Computed values

Crystal  Case  Functional  Remark  EB(N 1s) (adsorbate-free surface E_vac = 0, calibrated to one experimental line) [eV]
hydroxylated monoclinic HfO2(-111), with 2.3 terminal OH and 2.3 bridging OH per nm²  N atom (in C9H16HfN2; bonded to 2 C and Hf, and to Hf of the surface; N-C 1.38 to 1.47 Å, N-Hf 2.30 Å, N-surface Hf 2.37 Å) of the adsorbed product of the step O-Hf(C5H5)(NMe2)2* + O → O-Hf(C5H5)(NMe2)(NMeCH2)* + OH (earlier: HfCp(NMe2)3 binds at O-H and loses NMe2 as HNMe2), coverage 0.76 per nm²  HSE06 ΔSCF on r2SCAN+rVV10 geometries  its lab check passed, but had no case like this; the product may have lower forms  403.66